zincite (zinc oxide), substitutional ruthenium impurity at the zinc site, spin magnetic moments of 0 and 1 μB in charge states +2 and +1, respectively, metastable in charge state +1 / HSE (remark: a lower electronic state was found; from an extrapolated curve; such values missed their lab check) / relaxation energy in charge state +1, from the equilibrium geometry of charge state +2: 1.13 eV / Huang-Rhys parameter for charge state +1, from the relaxed geometry of charge state +2: 31
alpha-Al2O3 (R-3c), Ge on Al's site, net spin 0 μB at charge -1 and 1 μB at charge -2 / r²SCAN (remark: one charge is never the lowest (negative U); such values missed their lab check) / relaxation energy in charge state -1, from the equilibrium geometry of charge state -2: 1.78 eV / Huang-Rhys parameter for charge state -1, from the relaxed geometry of charge state -2: 54 / effective phonon energy at charge -1, -1/-2 configuration coordinate: 28 meV / effective phonon energy at charge -2, -1/-2 configuration coordinate: 25 meV / luminescence band width at 0 K for capture of a hole by the defect with charge -2: 0.61 eV